Computed values

Formula	Case	Method	Remark	C_Q(¹⁷O) [MHz]
a-InGaZnO<sub>4</sub> (low density, 5.24 g/cc)	O atom (bonded to 1 Ga and 2 Zn; 2.86 Å from the defect) at interstitial H (charge +1; as a hydroxyl; nearest metals Ga at 2.3 Å, Zn at 2.6 Å, Zn at 2.8 Å, Ga at 3.3 Å and In at 3.5 Å)	LAK on r2SCAN geometries	such values missed their lab check; a learned potential made the glass	5.16